First-principles data

formula & case & method & remark & result \\
\hline
transition state for the gas-phase protolysis reaction GeH$_4$ + HBr → GeH$_3$Br + H$_2$ & singlet path & ωB97X-D3(BJ) & - & breaking Ge–H bond length 1.83 angstrom; MBO of the breaking Ge–H bond 0.35; breaking H–Br bond length 1.94 angstrom; MBO of the breaking H–Br bond 0.24; r_Ge–Br (forming bond) 2.81 angstrom; MBO of the forming Ge–Br bond 0.46 \\
vapor-phase oxidative addition (OA) step Mo(CO)5 + GeH4 → MoH(GeH3)(CO)5 & - & ωB97X-D3(BJ) & a species has a lower, rearranged form & Ge···H separation in the product after cleavage of this bond 4.08 angstrom; Mayer bond order between the formerly bonded Ge and H atoms in the product 0.00; newly formed Mo–Ge bond distance in the product 2.65 angstrom; Mo-Ge Mayer BO (bond formed, product) 0.70; newly formed Mo–H bond distance in the product 1.73 angstrom; Mo-H Mayer BO (bond formed, product) 0.67 \\
vapor-phase conversion of Ir(acac)(CO) into IrH(GeH$_3$)(acac)(CO) by oxidative addition of GeH$_4$ & acac: acetylacetonate & ωB97X-D3(BJ) & - & Ge···H separation in the product after cleavage of this bond 2.31 angstrom; Mayer bond order between the formerly bonded Ge and H atoms in the product 0.12; newly formed Ir–Ge bond distance in the product 2.38 angstrom; Ir-Ge Mayer BO (bond formed, product) 0.98; newly formed Ir–H bond distance in the product 1.58 angstrom; Ir-H Mayer BO (bond formed, product) 0.83 \\
the gas-phase abstraction GeH4 + NH2 → GeH3 + NH3 & - & ωB97X-D3(BJ) & - & distance between the Ge and H atoms of the reacting bond in the first reactant 1.53 angstrom; Mayer bond order (MBO) of the reactive Ge–H bond in the first reactant 0.96; Hirshfeld charge q_Ge in reactant 1 0.24 e \\